Simulation summary

Sc4Rh7Sn6 [Im-3m] was studied in r2SCAN, where its 3d-projected electron count per Sc site in the occupied bands equals 1.7, its occupied Sc 3d band centre relative to EF equals -2.19 eV, its 4d-projected electron count per Rh site in the occupied bands equals 8.4, its occupied Rh 4d band centre relative to EF equals -2.43 eV, its 5s-projected electron count per Sn site in the occupied bands equals 1.3 and its occupied Sn 5s band centre relative to EF equals -7.99 eV.
Zr3Ir7Si4 [C2/m] was studied in r2SCAN, where its free-carrier plasma energy without interband screening equals 2.87 eV, its smallest principal Drude plasma energy ħω_p equals 2.54 eV, its position of the lowest plasmon resonance equals 23.05 eV, its absorptance averaged over the solar spectrum in the opaque limit equals 47 %, its visible transmittance T_vis at a film thickness of 10 nm equals 21 % and its spectral extent of optical hyperbolicity equals 0.00 eV.
SrPdSb [I41md] was studied in r2SCAN+rVV10, where its L* value equals 71, its colour parameter a* equals 5, its colour coordinate b* equals 2 and its chroma in the CIE L*a*b* colour space equals 5.
Within r2SCAN, Cu2 Ge2 La3 Ni2 Si2 [Immm] is found to have a reflectance at 450 nm of 43 %, a reflectance at 550 nm of 44 %, a reflectance at 633 nm of 44 % and a reflectance at 650 nm of 45 %.
Within r2SCAN, WFe4Pt [F-43m] is found to have a W 5d PDOS at EF (states/eV/W atom) of 0.85, a Fe 3d PDOS at EF (states/eV/Fe atom) of 0.63 and a Pt 5d PDOS at EF (states/eV/Pt atom) of 0.31.
Within r2SCAN+rVV10, Ba1 Br6 Dy1 Rb1 [P3̄1c] is found to have an effective mass of electrons in the (001) plane of 2.3 m0 and an electron effective mass along c of 13 m0.
Within r2SCAN, Fe6 Ir1 Ni1 [P4/mmm] is found to have a density of states at the Fermi level of 0.41 per eV per atom.
Within r2SCAN+rVV10, Se2 Te1 [P3̄m1] is found to have a 5s-projected electron count per Te site in the occupied bands of 2.0, a Te 5s-band center vs. VBM (occupied states) of -11.52 eV, a 5p-projected electron count per Te site in the occupied bands of 3.2, a 4p-projected electron count per Se site in the occupied bands of 4.4 and a Se 4p-band center vs. VBM (occupied states) of -2.61 eV.
Within r2SCAN, TlY2PuO8 [Cmmm] is found to have an avg. Bader charge (Tl) of 1.64 e, an avg. Bader charge (Y) of 2.29 e, an avg. Bader charge (Pu) of 2.79 e and an avg. Bader charge (O) of -1.13 e.
Hg1 S2 Zn1 [P3m1] was studied in r2SCAN + spin-orbit coupling, where its SOC-induced valence-band spin splitting equals 0.00 meV, its conduction-band spin splitting Δc equals 0.00 meV and its conduction-band spin-splitting coefficient α equals 0.12 eV Å.
Ga1 Zn16 Zr2 [R3m] was studied in r2SCAN, where its nearest-neighbour spacing d(Zn–Zn) equals 2.45 Å, its minimum zinc–gallium bond distance d_min equals 2.55 Å, its minimum zirconium–gallium bond distance d_min equals 2.94 Å and its minimum zirconium–zinc bond distance d_min equals 2.99 Å.
Within r2SCAN+rVV10, Tl2TbYS4 [P2/m] is found to have a minimum terbium–sulfur bond distance d_min of 2.75 Å, a minimum yttrium–sulfur bond distance d_min of 2.75 Å and a minimum thallium–sulfur bond distance d_min of 3.21 Å.
Within r2SCAN shifted to the HSE06 gap, lithium perchlorate [Pnma] is found to have an absorption threshold for vertical transitions at α = 1 μm⁻¹ of 8.91 eV, a computed offset of the absorption onset above the band gap of 0.56 eV, an absorption threshold for vertical transitions at α = 10 μm⁻¹ of 9.36 eV, a direct optical absorption coefficient α at λ = 589 nm of 0.00 per μm and an ideal solar conversion efficiency of a 0.5 micron thick PV cell without phonon-assisted absorption of 0.0 %.
Cd1 Se1 Te1 Zn1 [R3m] was studied in r2SCAN+rVV10, where its average QTAIM atomic volume of Cd equals 22.7 Å³, its average QTAIM atomic volume of Zn equals 16.3 Å³, its average QTAIM atomic volume of Te equals 40.8 Å³ and its average QTAIM atomic volume of Se equals 33.2 Å³.
Within r2SCAN, C1 Mn1 Pt1 Sc2 [P4/mmm] is found to have a L* value of 70, a colour parameter a* of 3, a colour coordinate b* of 1 and a chroma in the CIE L*a*b* colour space of 4.
Mo2Pd6Ag [P-6m2] was studied in r2SCAN, where its (ρλ)_max (worst transport axis) equals 27.3 ×10⁻¹⁶ Ω m².